Simulation summary

(11-20)-oriented Hf₂Ni₃CuAl₂ surface (P3m1, trigonal), 6.1 Å film; PET-OMat-S (machine-learned potential); surface energy: 1.95 J/m²
(010)-oriented Ba₄Ag₂N surface (P2₁/m, monoclinic), 7.7 Å film; MS-PBEl (remark: doubtful: it includes the strain energy of another functional's geometry); surface energy: 0.18 J/m²
(101)-oriented Nb₄MoGe₃ surface (I4/mcm, tetragonal), 4.5 Å film; r²SCAN; surface energy: 1.85 J/m²
(110)-oriented alpha-Rb₂Te surface (Pnma, orthorhombic), 9.4 Å film; BEEF-vdW (remark: doubtful: it includes the strain energy of another functional's geometry); surface energy: 0.23 J/m²
(001)-oriented Pt₃Sn₄ surface (C2/m, monoclinic), 10.8 Å film; r²SCAN+SOC (remark: doubtful: it includes the strain energy of another functional's geometry); surface energy: 0.85 J/m²
(10-10)-oriented V₂Mo₃Cr₄ surface (P-3m1, trigonal), 14.5 Å film; PET-OMat-S (machine-learned potential); surface energy: 3.08 J/m²
(010)-oriented La₂MnNiO₆ surface (P2₁/c, monoclinic), 10.8 Å film; PBEsol+U (remark: doubtful: it includes the strain energy of another functional's geometry); surface energy: 1.53 J/m²
(010)-oriented GeSiCSn surface (Pmm2, orthorhombic), 13.2 Å film; MACE-MPA-0 (machine-learned potential); surface energy: 0.90 J/m²
(001)-oriented Mg₄Pt₂Ga₃ surface (C2/m, monoclinic), 10.9 Å film; r²SCAN+D3(BJ)-ATM; surface energy: 1.21 J/m²
(100)-oriented Ag₈In surface (I4/mmm, tetragonal), 4.3 Å film; vdW-DF2 (remark: doubtful: it includes the strain energy of another functional's geometry); surface energy: 0.71 J/m²
ScCo2ZnGe2 (P-3m1), (11-20) surface, 5.9 Å film; r²SCAN; surface energy: 1.70 J/m²
(010)-oriented Sr₂SnO₂S₂ surface (C2/m, monoclinic), 5.7 Å film; PBEsol; surface energy: 0.84 J/m²